DFT results

PBEsol predicts that Ti₆O(100) surface (Cmmm, No. 65) (8.8 Å slab) has an average DOS within approximately ±0.2 eV of the Fermi level of 1.306 states/eV per atom.
PBEsol gives Mg₄Rh₃Cu(100) surface (I4/mmm, No. 139) (10.9 Å slab) a calculated band gap of 0.00 eV.
SCAN+rVV10 gives a Pb atom occupying a Ti lattice site (PbTi) (site 1 of 2) in Ti₆NbMoC₄ (R3m, No. 160) (1/12 substitution) (remark: doubtful: it includes the strain energy of another functional's geometry) a ΔE_sub of 3.43 eV.
r2SCANh gives a Re atom occupying a Hf lattice site (ReHf) in t-hafnium oxide (1/16 substitution) (remark: doubtful) a calculated max. energy gap near EF of 1.951 eV. As measured, undoped HfO2 (monoclinic, P21/c) has a band gap of 5.8 eV.
BEEF-vdW gives a neutral Pd monovacancy (VPd) in Sc₄CoPd₂Zn (R-3m, No. 166) (32 atoms/cell) an average DOS within approximately ±0.4 eV of the Fermi level of 0.731 states/eV per atom.
LDA gives NiAu(001) surface (P4/nmm, No. 129) (13.9 Å slab) an average DOS within approximately ±0.2 eV of the Fermi level of 1.109 states/eV per atom, a spin polarization near EF of -57.62 %, a largest local spin magnetic moment μ_spin of 0.456 μB, a magnetocrystalline anisotropy per atom (positive favours an easy axis over an easy plane) of 0.157 meV per atom, a magnetocrystalline anisotropy constant times film thickness, K·t (positive for an easy axis) of 2.575 mJ/m² and an orbital magnetic moment μL of the most magnetic species of 0.046 μB.
r2SCAN gives a neutral Au-on-Ag antisite (AuAg) in PtAu₄Ag (Cmmm, No. 65) (36 atoms/cell) an average displacement of first-nearest-neighbor atoms away from the defect site of 0.005 Å and a maximum host-atom displacement Δr_max of 0.017 Å.
HSE06 predicts that Ti₂BN(001) surface (Cmcm, No. 63) (4.5 Å slab) has a calculated band gap of 0.00 eV.
PET-OMAD-S (machine-learned potential) gives Cu₁₀Al₃ZnGa₂ (Amm2, No. 38) (remark: doubtful: it relaxed to a cell whose proportions differ from the given one's by over 8%) a ΔHf of -0.16 eV per atom.
HSE06 predicts that a neutral Ti-on-Hf antisite (TiHf) in HfTi₃C₂ (P6₃/mmc, No. 194) (48 atoms/cell) has an average DOS within approximately ±0.4 eV of the Fermi level of 0.411 states/eV per atom.
r2SCAN+rVV10 gives a Br atom occupying a Cl lattice site (BrCl) in cubic perovskite thallium manganese chloride (Pm-3m, No. 221) (1/18 substitution) a net spin magnetization integrated over the cell of 0.000 μB and a largest local spin magnetic moment μ_spin of 4.513 μB.
r2SCAN+rVV10 predicts that CoPdNi(001) surface (C2/m, No. 12) (10.1 Å slab) has a workfunction of 4.47 eV.